Simulation summary

formula & case & theory & remark & initial-state Ga 1s binding-energy shift (relative to its element's mean in the defect-free film) [eV] & initial-state Ga 1s binding-energy shift (relative to the same atom without the defect) [eV] \\
\hline
amorphous form of InGaZnO$_{4}$ & Ga atom (bonded to 4 O; 3.65 Å from the defect) at an O vacancy holding one H (charge -1; as H on metal; the missing O was bonded to 2 In and 1 Ga; nearest metals In at 1.9 Å, In at 2.5 Å, Ga at 3.1 Å, Ga at 3.7 Å and Ga at 3.8 Å) & DFT-r2SCAN & not checked against measurements; a learned potential made the glass; it may ionize in a larger cell; metals trap two of the electrons, and in HSE06 such forms are almost never as stable as charge +1; without the cell's charged background, about 0.2 eV higher per unit of positive charge; with the core hole its sign may differ & -0.43 & 0.04 \\